DFT results

Compound  Space group  System  Functional  Remark  Result
AlN(0001), with NH2 on three in four of the top Al atoms and NH3 on the rest  -  tetrakis(tert-butoxo)hafnium adsorbed, 1.00 nm² cell  transition-state theory on HSE06-D3(BJ)//r²SCAN+rVV10  not checked against measurements; crowded by its periodic images; the polar slab has an unscreened field  activation energy for molecular desorption from the Arrhenius equation at 250 °C 1.07 eV; log10 of the rate coefficient for molecular desorption in s⁻¹ at 150 °C 6.6; log10 of the rate coefficient for molecular desorption in s⁻¹ at 250 °C 9.1; log10 of the rate coefficient for molecular desorption in s⁻¹ at 350 °C 10.7; log10 of the rate coefficient for molecular desorption in s⁻¹ at 450 °C 11.9
amorphous InGaZnO4 of low density (4.75 g/cm³)  -  In atom (bonded to 5 O at 2.05 to 2.42 Å), defect-free, quenched sample 7  LAK on r²SCAN geometries  such values missed their lab check, which had only other elements; a learned potential made the glass  ¹¹⁵In C_Q 420 MHz
4-layer MoSe2 slab with stacking order AbA BcB CaC AbA  -  sites lettered from the bottom, anions in capitals  optB86b-vdW  not checked against measurements  interlayer gap d between layers 1 and 2 from the bottom, measured between facing atomic planes 3.167 angstrom; interlayer gap d between layers 2 and 3 from the bottom, measured between facing atomic planes 3.167 angstrom; interlayer gap d between layers 3 and 4 from the bottom, measured between facing atomic planes 3.167 angstrom
amorphous Ta2O5 with 4.7 OH per nm², carrying the product of O-H* + Ru(dmbd)(CO)3 → O-Ru(CO)3(dmbd·H)*  -  reaction Ru(CO)3(dmbd·H)* + H2 → RuH(CO)3* + dmbd·H2, 1.27 nm² cell  optB88-vdW//r²SCAN+rVV10  not checked against measurements; a higher saddle may lie on the way; one patch of a glass that a learned potential made; the precursor's own reaction is doubtful; the slab has a lower form  activation barrier from the adsorbed state 0.81 eV; E_TS − E(separated reactants) 0.66 eV
reaction Ni(CH3NC(CH3)NCH2)(Me-amd)* → Ni(Me-amd)* + CH3NC(CH3)NCH2* on Al/Ni-terminated NiAl(110)  -  Me-amd: N,N'-dimethylacetamidinate  r²SCAN+rVV10//rev-vdW-DF2  this method puts whole depositions too far uphill  ΔE of reaction with adsorbates at infinite separation 0.03 eV
gas-phase reaction WFCl5 → WFCl4 + Cl  -  -  r²SCAN-D4//PBE0-D3(BJ)  -  ΔH_diss(298 K) of the bond 251.3 kJ/mol
RuAl (ruthenium monoaluminide)  Pm-3m  step running along the [001] direction on the (110) facet, unreconstructed, one layer high, from the vicinal (210) surface with terraces 6.3 Å wide, second lowest-energy edge termination in PBEsol at midway chemical potentials, whose least coordinated atom is Ru with 8 neighbours, with 0.5 fewer Al atoms per period than the crystal and its terraces would have  r²SCAN+rVV10 on rescaled PBEsol geometries  this method missed its lab check; run without spin, though a magnetic state lies lower; the unreconstructed terrace may be unstable against steps  formation energy per step period at the center of the chemical potential range bounded by the pure elements 1318 meV; E_step per unit length (μ midway between the pure-element limits) 442.1 meV/Å; step formation energy per period in the Ru-rich limit (μ_Ru of pure Ru) 968 meV; step formation energy per period in the Al-rich limit (μ_Al of pure Al) 1668 meV
amorphous Al2O3 with 7.2 F per nm², with adsorbed C2H4  -  coverage 0.90 per nm², intact  HSE06-D3//r²SCAN+rVV10  not checked against measurements; one small patch, and a learned potential made the glass; the surface is metastable, as it has a lower form  adsorption energy, defined as E(adsorbate/surface) − E(surface) − E(free adsorbate) -0.76 eV
single N2 molecule in an interstitial position in amorphous 1:5 In-Ga oxide  -  at a site beside a void where it rests at charge 0 as an N2 molecule, with N bonded to no metal, and N bonded to no metal, Fermi level at the conduction band minimum, against N2 gas  HISS  a learned potential made the glass; not checked against measurements; without dispersion; one site in one model  ΔE_f (charge 0) 1.38 eV
bilayer of α-In2Se3-type Ga2Se3 (fourfold side down) on α-In2Se3-type Ga2Se3 (fourfold side up) in AcBbA AbBcA stacking  -  sites lettered from the bottom, anions in capitals  optB86b-vdW  not checked against measurements; sensitive to the choice of valence shells  ΔE relative to AcBbA BcCaB stacking 76.10 meV per unit cell; interlayer separation measured between the facing planes of atoms 3.880 angstrom
Mo5Si3 (pentamolybdenum trisilicide)  I4/mcm  (101) surface, outer planes as cut: Si/Mo/MoSi/Mo at depths of 0.0/0.3/0.4/0.5 Å, axes: 9.7 × 9.7 × 4.9 Å  optB88-vdW//rev-vdW-DF2  not checked against measurements  surface energy (at mid-range chemical potentials) 2.37 J/m^2
rearranged bare monoclinic HfO2(001) after adsorption of 8.5 HBr/nm²  -  reaction HBr(g) → HBr(surface, split or whole), 1.05 nm² cell  RPBE//r²SCAN+rVV10  not checked against measurements; a rebuilt layer, which a real surface needn't reach  mean ΔE_rxn from zero up to this coverage -0.59 eV; mean energy of reaction for raising the coverage from 5.7 per nm² to this value 0.06 eV
a shorted capacitor of wurtzite GaN (0001) between Zr-ended ZrB2(0001) electrodes  -  8 cation planes thick, AlB2-type ZrB2 strained to fit the film, abrupt single-domain model  RPBE on r²SCAN+rVV10 geometries  the same calculation in HSE06 missed its lab check; carriers spilled into the film in r2SCAN+rVV10, so barriers and fields reflect a pinned band edge, not the interface; in GaN, electron barriers came out too high and hole barriers too low  E_C − E_F at the interface that the polarisation points away from -1.00 eV; electron SBH at the interface on the head side of the polarization vector 0.44 eV; Schottky barrier for holes Φ_Bp (P away from the contact) 2.98 eV; hole barrier height for polarization directed toward the interface 1.54 eV
Ir3ScB  Pm-3m  r2SCAN structure  LAK  -  specific Sharvin conductance, (001) plane 0.544 ×10¹⁵ S/m²; specific Sharvin conductance, (110) plane 0.511 ×10¹⁵ S/m²; specific Sharvin conductance, (111) plane 0.526 ×10¹⁵ S/m²
fluorine substituting for oxygen in amorphous indium gallium zinc oxide (In:Ga:Zn = 1:2:1)  -  at an O site originally bonded to Ga at 1.83 Å, Zn at 1.91 Å, Ga at 1.97 Å, Fermi level at the conduction band minimum, against ½F2 and ½O2  HISS  a learned potential made the glass; not checked against measurements; one site in one model; may include the glass's own relaxation  ΔE_f (charge +1) -0.14 eV
a-SiO2 with an OH site density of 4.1 sites/nm²  -  reaction [C4H10O2Si]H* + Hf(NMe2)4 → [C4H10O2Si]Hf(NMe2)3* + HNMe2 (Hf(NMe2)4 = tetrakis(dimethylamido)hafnium) at a full inhibitor layer of butyltrihydroxysilane (bound by Si(nBu)(OH)3 + H* → SiC4H11O2* + H2O; 2.8 per nm²), less one molecule per cell,, 1.45 nm² cell  r²SCAN+rVV10  not checked against measurements; one patch of a glass that a learned potential made; the slab has a lower form  energy of the adsorbed products relative to the separated reactants -2.56 eV; ΔE_r for non-interacting reactants going to non-interacting products -1.40 eV